Computed values

Mg5InSn6 (Immm, orthorhombic) by DFT (r2SCAN) -> C_abs/V of a small sphere in water (400–700 nm) 8.1 μm²/μm³, C_abs/V of a small sphere in water (700–1350 nm) 2.0 μm²/μm³
SrPtZn2 (R3m, rhombohedral) by DFT (r2SCAN) -> C_abs/V of a small sphere in water (400–700 nm) 32 μm²/μm³, C_abs/V of a small sphere in water (700–1350 nm) 5.9 μm²/μm³